First-principles data

With PBEsol on rescaled r2SCAN geometries, we obtain for a freestanding 1.4-nm-thick (11-20)-oriented thin film of Ni₂Al₃ intermetallic (P-3m1, #164) (7 atomic layers) (remark: this method missed its lab check on elements' work functions) an electron work function of 4.79 eV. Calculations on a freestanding 1.32-nm-thick (100)-oriented thin film of tantalum nitride (TaN) (Fm-3m, #225) (6 atomic layers) with r²SCAN (remark: this method missed its lab check on elements' work functions) yield an electron work function of 3.03 eV. Calculations on an overlayer of CO on Al-terminated NiAl(100) (1.0 nm² cell) with rev-vdW-DF2 yield an eΦ at an adsorbate coverage of 5.0 per nm² of 4.93 eV, an average Bader charge per adsorbate at a coverage of 5.0 nm⁻² of -2.60 e, an eΦ at an adsorbate coverage of 10.0 per nm² of 5.37 eV, an average Bader charge per adsorbate at a coverage of 10.0 nm⁻² of -0.59 e, an eΦ at an adsorbate coverage of 12.1 per nm² of 5.38 eV and an average Bader charge per adsorbate at a coverage of 12.1 nm⁻² of -0.54 e. Calculations on initially unpassivated palladium (111) surface with oxygen adsorbed to an areal density of 22.9 atoms/nm² (0.79 nm² cell) with rev-vdW-DF2//r2SCAN+rVV10 (remark: a rebuilt layer, which a real surface needn't reach; its electronic state is in doubt; r2SCAN+rVV10 missed its lab check on level shifts; r2SCAN+rVV10's magnetism here may be an artefact) yield an electronic work function of 6.33 eV and a ΔΦ relative to the unmodified surface of 0.83 eV. Calculations on Cl/O/W(110) (7.1 Cl nm⁻² adsorbed after ½ ML O in threefold hollows with 2×1 order) (1.13 nm² cell) with rev-vdW-DF2//r2SCAN+rVV10 (remark: a rebuilt layer, which a real surface needn't reach; r2SCAN+rVV10 missed its lab check on level shifts) yield an electronic work function of 4.89 eV and a ΔΦ relative to the unmodified surface of -0.37 eV.